DFT results

Crystal & Space group & Functional & Remark & Enthalpy of mixing ΔH_mix from the I4̄ end members Na₂CdTiO₄ and Li₂CdTiO₄ [meV atom⁻¹] \\
\hline
NaLiCdTiO4 & I-4 & r2SCAN+D3(BJ) & doubtful: the cell and its end members may not have kept one structure & -4.936 \\